## dipotassium hexabromoniobate (K2NbBr6) (P21/c, No. 14)
r2SCAN+rVV10 results
hole effective mass along [010]: 2.7 mₑ
effective mass of holes at 5° to the bc-plane normal: 3.2 mₑ
hole effective mass at 5 degrees from the crystallographic c direction: 5.7 mₑ

## C9H14N2O2 (P21)
r2SCAN+rVV10 results
hole effective mass along [010]: 2.9 mₑ
mh* normal to the bc plane: 6.9 mₑ
hole effective mass along [001]: 32 mₑ

## C11H9FN2O5 (P-1, No. 2)
r2SCAN+rVV10 results
hole effective mass along [01−1]: 4.2 mₑ

## Ba2As2TeO9 (P-1, No. 2)
DFT-r2SCAN results
hole effective mass at 12° from the normal to the ac plane: 2.8 mₑ
hole mass 7° off the a-axis: 11 mₑ
hole effective mass mh* normal to the (001) plane: 47 mₑ

## NaSeF5 (Pnma)
DFT-r2SCAN results
hole effective mass along [010]: 8.4 mₑ
mh* (∥ a): 8.7 mₑ
hole effective mass along [001]: 37 mₑ

## BaRu2Xe5F22 (Fmmm)
DFT-r2SCAN results
hole effective mass along [001]: 7.1 mₑ
mh* (∥ a): 9.4 mₑ

## C4H16N10O6Se (P-1)
r2SCAN+rVV10 results
mh* (3° from b): 2.0 mₑ
hole mass 10° off the a-axis: 4.5 mₑ

## RbZnI3 (Cmc21, No. 36)
r2SCAN+rVV10 results
mh* (∥ a): 0.89 mₑ
hole effective mass along [010]: 3.6 mₑ
hole effective mass along [001]: 4.5 mₑ

## RbBaGaF6 (P-31c, No. 163)
DFT-r2SCAN results
m* of holes parallel to the (001) plane: 12 mₑ
hole effective mass along [001]: 3.6 mₑ

## Na2HgTe2 (Ibam, No. 72)
r2SCAN+rVV10 results
hole effective mass along [001]: 0.44 mₑ
hole effective mass along [010]: 0.78 mₑ
mh* (∥ a): 1.1 mₑ

## Rb2NpPu2Se6 (C2/m)
r2SCAN+rVV10 results
mh* (∥ a): 10 mₑ
hole effective mass along [010]: 15 mₑ

## Ag3Cr3TiS8 (Cm, No. 8)
DFT-r2SCAN results
hole effective mass along [010]: 0.34 mₑ
effective mass of holes at 2° to the ab-plane normal: 0.97 mₑ
hole mass 2° off the a-axis: 2.4 mₑ

## C26H40P2 (P-1)
r2SCAN+rVV10 results
mh* at 4° from [1−10]: 4.8 mₑ
effective mass of holes at 11° to the ab-plane normal: 14 mₑ

## Rb2Ni2PtSe4 (Fmmm, No. 69)
r2SCAN+rVV10 results
hole effective mass along [010]: 1.1 mₑ
mh* (∥ a): 1.2 mₑ
hole effective mass along [001]: 26 mₑ

## C14H6K2O18Tb2 (P-1, No. 2)
r2SCAN+rVV10 results
hole mass 2° off the a-axis: 3.4 mₑ
mh* (15° from b): 17 mₑ

## BiScGeO5 (C2/c)
DFT-r2SCAN results
hole effective mass along [010]: 0.94 mₑ
effective mass of holes at 16° to the bc-plane normal: 1.5 mₑ
hole effective mass at 16 degrees from the crystallographic c direction: 4.6 mₑ

## Li3Sc2PuTe6 (C2/m, No. 12)
r2SCAN+rVV10 results
hole effective mass along [010]: 0.27 mₑ
hole mass 10° off the a-axis: 0.61 mₑ
effective mass of holes at 10° to the ab-plane normal: 3.0 mₑ

## In3AsSe3 (Cm, No. 8)
r2SCAN+rVV10 results
hole effective mass along [010]: 0.33 mₑ
effective mass of holes at 33° to the ab-plane normal: 4.1 mₑ
hole mass 33° off the a-axis: 4.9 mₑ

## Cr2SnGeO8 (C2/m, No. 12)
r2SCAN+U results
mh* at 16° from [101]: 0.46 mₑ
hole effective mass along [010]: 2.1 mₑ
mh* at 11° from [10−1]: 2.2 mₑ

## Na2UW2O10 (P-1)
DFT-r2SCAN results
effective mass of holes at 23° to the bc-plane normal: 3.2 mₑ
mh* (5° from b): 4.2 mₑ
effective mass of holes at 20° to the ab-plane normal: 4.5 mₑ

## K2CeEr2S6 (C2/m, No. 12)
r2SCAN+rVV10 results
mh* (∥ a): 1.1 mₑ
hole effective mass along [010]: 1.5 mₑ
hole effective mass mh* normal to the (001) plane: 7.5 mₑ

## copper(II) hexafluoroantimonate (CuSb2F12) (P-1, No. 2)
r2SCAN+rVV10 results
hole effective mass along [1−10]: 6.1 mₑ

## BaSr4S5 (Immm)
r2SCAN+rVV10 results
hole effective mass along [010]: 0.61 mₑ
hole effective mass along [001]: 1.2 mₑ
mh* (∥ a): 1.2 mₑ

## C18H14N2O2 (P-1, No. 2)
r2SCAN+rVV10 results
hole mass 11° off the a-axis: 5.0 mₑ
mh* at 25° from [1−10]: 18 mₑ
mh* at 9° from [01−1]: 26 mₑ

## NaNpTe2O8 (P-1)
DFT-r2SCAN results
mh* at 21° from [101]: 1.1 mₑ
effective mass of holes at 23° to the bc-plane normal: 3.3 mₑ
mh* (13° from b): 5.3 mₑ

## Cs2Pr2PaSe6 (C2/m, No. 12)
r2SCAN+rVV10 results
mh* (∥ a): 38 mₑ

## SeF (P1, No. 1)
r2SCAN+rVV10 results
mh* (18° from b): 1.6 mₑ
effective mass of holes at 21° to the bc-plane normal: 1.7 mₑ
effective mass of holes at 2° to the ab-plane normal: 46 mₑ

## SrMgSbF (P4/nmm, No. 129)
DFT-r2SCAN results
m* of holes parallel to the (001) plane: 0.36 mₑ

## Be4H7F (Pmn21, No. 31)
DFT-r2SCAN results
hole effective mass along [001]: 1.5 mₑ
hole effective mass along [010]: 2.5 mₑ
mh* (∥ a): 8.4 mₑ

## LaBiSe3 (P21/m, No. 11)
r2SCAN+rVV10 results
hole effective mass at 15 degrees from the crystallographic c direction: 0.63 mₑ
hole effective mass along [010]: 0.94 mₑ
effective mass of holes at 15° to the bc-plane normal: 4.0 mₑ

## Sr2MgSb2 (Cmc21, No. 36)
r2SCAN+rVV10 results
hole effective mass along [001]: 0.52 mₑ
hole effective mass along [010]: 0.78 mₑ
mh* (∥ a): 0.95 mₑ

## Sr2CoO2Cl2 (I4/mmm, No. 139)
r2SCAN+U results
m* of holes parallel to the (001) plane: 0.59 mₑ